Simulation summary

According to DFT-r2SCAN, MnRh2In [P4/mmm] (+1% (001) biaxial strain) has a theoretical energy band gap of 0.00 eV.
At the HSE12s level, Sc4PtAu2Ga [R-3m] (constrained to the Sc4PtCu2Ga lattice) shows a theoretical energy band gap of 0.00 eV.
According to HSE06+D3(BJ), C10H8Br2Cl2Sb2Pt [P-1] has a theoretical energy band gap of 0.71 eV.
At the DFT-HSE06 level, NaCdF3 [R3c] shows a theoretical energy band gap of 5.52 eV.
According to DFT-r2SCAN, Zn5In2Se8 [I-4m2] has a theoretical energy band gap of 1.41 eV.
According to HSE06+D3(BJ), C6H4ClNO [P21] (+2% (100) biaxial strain) has a theoretical energy band gap of 2.19 eV.
At the HSE06+D3 level, Hf4SnS3Se7 [P3m1] shows a theoretical energy band gap of 0.97 eV.
According to DFT-PBEsol, Ti3Cu5 [P4/mmm] has a theoretical energy band gap of 0.00 eV.
According to DFT-PBEsol, BaCuMnTe3 [P21/m] (constrained to the BaCuMnSe3 lattice) has a theoretical energy band gap of 0.00 eV.
At the rSCAN level, InGa4P2N2Sb [Cm] (at 2.5 GPa) shows a theoretical energy band gap of 0.00 eV.
According to LC-ωPBE, NaHS [P4/nmm] has a theoretical energy band gap of 9.39 eV.
At the DFT-r2SCAN level, MnCd2 [P4/mmm] (remark: not the ground state) shows a theoretical energy band gap of 0.00 eV.